DFT results

Compound, Symmetry, Case, Method, Remark, γ_surf [J/m^2]
orthorhombic In2AlN3, Cmc2_1, (100) surface, r2SCAN, -, 1.70
Hf2TiO6, Pbcn, (010) surface, r²SCAN+U, -, 1.34
hexagonal TmV17B36, P6/mmm, (0001) surface, r2SCAN, -, 2.64
rhombohedral SrSnS2, R-3m, (0001) surface, r2SCAN, may be polar, 1.73
trigonal Ca4ThGe3, P-31m, (11-22) surface, r2SCAN, -, 0.79
orthorhombic Cr2C, Pnnm, (100) surface, r2SCAN, -, 2.59
trigonal ordered WTe1.5Se0.5, P3m1, (10-12) surface, r²SCAN+rVV10, perhaps lowered by a distortion, 0.86
monoclinic GeSiB5, P2_1/c, (201) surface, r2SCAN, -, 2.39
hexagonal Tl2O, P6_3/mmc, (10-12) surface, r²SCAN+rVV10, -, 0.43
monoclinic Sn2Se3, C2/m, (100) surface, r²SCAN+rVV10, -, 0.17
tetragonal CaY2Se4, I-42d, (100) surface, r²SCAN+rVV10, -, 0.83
K-beta-alumina (KAl11O17), -, "(0001) surface, a different cut", r2SCAN, may be polar, 1.75
tetragonal HgZn4BeTe6, P-42_1m, (111) surface, r²SCAN+rVV10, may be polar, 0.53
orthorhombic Ca4La6IrPd39Al10, Pmmm, (001) surface, r2SCAN, -, 1.24
cubic Pb2AlNbO6, Fm-3m, (01-15) surface, r2SCAN, -, 0.95
monoclinic TiNbN2, C2/m, (31-1) surface, r2SCAN, -, 1.47